Simulation summary

BLYP predicts that Ti2SiGe (Pmn21, orthorhombic) has a heat of formation of -0.47 eV per atom.
HSE03 gives PtPdSe4 (P21/c) a theoretical band gap of 0.80 eV.
HSE06+D3(BJ) gives Ga2AlP3 (P3m1, trigonal) a theoretical widest DOS gap near the Fermi level EF of 2.336 eV and a theoretical E_LUMO − E_HOMO of 2.336 eV.
HSE03 gives vanadium replacing Hf (site 2 of 2) in Hf3TiN4 (P-1, triclinic) (+1.5% (010) biaxial strain ({110} of the parent cubic lattice), 1 out of 12 replaced) (remark: doubtful) a net μ_spin per cell of 1.325 μ_B.
PET-OMat-S+D3(BJ) (machine-learned potential) predicts that a 2D form of BiSbSe2I2 (P21/m, monoclinic) (1 ML) has a cleavage energy of 0.35 J/m2.
r2SCAN+D3(BJ) gives TaWS4 (Pm, monoclinic) a theoretical band gap of 0.00 eV.
PET-OMat-S (machine-learned potential) predicts that a (11-20) slab of In2AsSb (P3m1, trigonal) (film thickness 6.8 Å) has a surface energy σ of 0.34 J/m2.
PET-OMat-S (machine-learned potential) gives a (100) slab of Y2Sc2InN5 (C2/m, monoclinic) (film thickness 4.8 Å) a surface energy σ of 2.48 J/m2.
DFT (r2SCAN) gives a (100) slab of t-zirconia (film thickness 14.3 Å) an E_vac − E_VBM of 6.00 eV.
r2SCAN+rVV10 gives NbMoSe4 (P-6m2) (remark: doubtful) an electronic DOS in a window of about ±0.4 eV centered on the Fermi energy of 0.376 states/eV per atom.
revPBE predicts that a (001) slab of body-centered cubic niobium (film thickness 6.6 Å) has a work function Φ of 3.46 eV. In the lab, the (001) surface of Nb (Im-3m) shows a work function of 4.02 eV (bcc, single crystal, (001) face).
DFT (r2SCAN) predicts that Sr6AlInN6 (P-6, hexagonal) (remark: doubtful: it includes the strain energy of another functional's geometry) has a heat of formation of -0.81 eV per atom.